At the rev-vdW-DF2 level, BaAg2ZnSi in Imm2 shows a density of states within about 0.2 eV of the Fermi level of 0.336 states/eV per atom.